DFT results

We ran LDA on Ta2Nb (I4/mmm) and found that its incompressibility is 210 GPa.
When HfZrB4 (P6/mmm, No. 191) is calculated with PET-OMAD-S (machine-learned potential), the incompressibility is 222 GPa.
We ran MACE-MPA-0 (machine-learned potential) on Cu6SiO8 (F-43m, No. 216) and found that its incompressibility is 45 GPa.
When Ir4BiSb3P4 (P1, No. 1) is calculated with PBEsol, the incompressibility is 162 GPa.